Relaxed structures from a DFT study of Ba on Hf's site next to Nb on Hf's site in HfO2 (P21/c)

They can include metastable forms, forms that only their symmetry keeps from distorting, and reference structures, such as a clean host or a free molecule. Many lattices were held, and may come from another functional. Learned potentials proposed many of the starting structures, and made any amorphous part.

A supercell with the defect (1 Ba, 46 Hf, 1 Nb and 96 O atoms, charge -2, net moment 1 μB), relaxed in HSE06:
144
Lattice="-4.2489 10.3633 -5.2169 4.2489 10.3633 5.2169 11.0918 -5.1816 -5.2374" pbc="T T T"
Ba 7.832 5.219 -9.011
O 6.02 6.62 -7.81
O 6.701 9.055 -7.747
O 6.416 3.641 -7.638
O 8.461 0.855 -7.037
O 3.308 6.003 -7.016
O 8.472 11.252 -7.034
Hf 5.099 10.121 -6.774
Hf 5.07 4.97 -6.749
O 8.595 6.054 -6.721
Hf 7.282 2.346 -6.304
Hf 7.309 7.516 -6.3
Hf 2.206 7.554 -6.321
O 9.028 3.433 -6.074
O 3.928 8.608 -6.052
O 8.983 -1.685 -6.035
O 3.892 3.457 -6.01
O -1.237 8.675 -5.972
O 9.019 8.671 -6.027
O 10.733 -3.807 -5.529
O 10.852 1.278 -5.353
O 5.73 1.249 -5.338
O 0.645 6.422 -5.343
O 5.723 6.41 -5.282
O 10.877 6.452 -5.311
O 10.859 11.543 -5.343
O 0.614 11.611 -5.324
O 5.704 11.601 -5.35
O 6.218 3.921 -5.087
O 1.134 9.093 -5.146
O 6.213 9.101 -5.13
O 8.035 1.725 -4.404
O 2.921 6.928 -4.409
O 2.914 12.092 -4.416
O 7.996 12.063 -4.443
O 7.984 6.984 -4.329
Hf 9.796 -2.408 -4.154
Hf 9.755 2.808 -4.171
Hf 9.753 7.988 -4.152
Hf 9.679 13.13 -4.171
Hf -0.438 13.213 -4.157
Hf 4.636 13.153 -4.153
Hf 4.659 2.813 -4.139
Hf -0.37 7.934 -4.14
Hf 4.657 7.986 -4.146
Hf 6.881 0.201 -3.692
Hf 11.996 0.226 -3.712
Hf 1.783 5.385 -3.692
Hf 6.866 5.403 -3.699
Hf 11.967 5.418 -3.719
Hf 1.736 10.554 -3.662
Hf 6.852 10.554 -3.708
Hf 11.981 10.575 -3.722
Hf 6.861 15.758 -3.716
O 8.59 4.335 -3.452
O 3.534 9.54 -3.456
O 8.599 -0.88 -3.431
O 3.514 4.352 -3.45
O 8.588 9.507 -3.425
O 3.488 14.687 -3.432
O 8.559 14.689 -3.447
O -1.085 9.59 -3.315
O 10.402 1.335 -2.753
O 10.397 11.605 -2.768
O 5.308 1.328 -2.722
O 0.198 6.493 -2.722
O 5.306 6.534 -2.708
O 10.384 6.51 -2.737
O 5.319 11.697 -2.742
O 0.241 11.756 -2.69
O 5.291 16.885 -2.738
O 5.79 -1.342 -2.514
O 5.797 3.841 -2.503
O 10.868 3.844 -2.54
O 0.677 3.861 -2.511
O 0.979 8.959 -2.474
O 5.804 9.022 -2.511
O 10.897 9.005 -2.521
O 0.694 14.246 -2.483
O 5.78 14.197 -2.511
O 12.687 6.068 -1.854
O 7.607 0.837 -1.806
O 2.484 0.852 -1.773
O 2.514 6.038 -1.807
O 7.587 6.015 -1.775
O 2.537 11.242 -1.806
O 7.611 11.225 -1.814
O 2.516 16.4 -1.784
Hf 9.336 10.146 -1.554
Hf 4.214 -0.217 -1.52
Hf -0.904 4.969 -1.52
Hf 4.258 4.985 -1.536
Hf 9.321 4.965 -1.546
Nb -0.841 10.135 -1.487
Hf 4.23 10.153 -1.546
Hf -0.901 15.326 -1.524
Hf 4.23 15.317 -1.541
Hf 1.344 2.42 -1.09
Hf 6.439 2.358 -1.086
Hf 11.504 2.374 -1.122
Hf 1.364 7.549 -1.078
Hf 6.443 7.561 -1.083
Hf 11.551 7.565 -1.093
Hf 1.328 12.737 -1.083
Hf 6.449 12.737 -1.091
Hf 1.303 17.924 -1.095
O 3.129 3.471 -0.906
O 8.163 3.426 -0.842
O 13.091 3.536 -0.821
O 3.108 8.625 -0.802
O 8.166 8.626 -0.822
O 3.065 13.815 -0.821
O 4.881 6.448 -0.097
O 9.976 6.437 -0.13
O 4.891 11.621 -0.142
O 0.008 19.239 -0.145
O 10.423 3.926 0.096
O 0.223 3.979 0.089
O 5.399 3.952 0.099
O 0.225 9.125 0.106
O 5.39 9.121 0.091
O 10.46 9.112 0.098
O 0.26 14.261 0.12
O 5.366 14.287 0.106
O 2.066 2.067 0.771
O 2.072 6.943 0.826
O 7.177 6.922 0.817
O 12.278 6.912 0.794
O 2.091 12.08 0.798
O 7.185 12.094 0.812
O 2.035 17.366 0.864
Hf 3.809 8.003 1.078
Hf 8.901 7.991 1.072
Hf 3.797 13.168 1.072
Hf 6.012 5.404 1.538
Hf 6.007 10.581 1.518
O 2.684 4.428 1.77
O 2.6 9.501 1.787
O 7.737 9.497 1.812
O 2.626 14.689 1.789
O 4.458 11.697 2.431
O 4.46 6.547 2.507
O 4.945 9.048 2.661
Hf 3.311 10.149 3.654
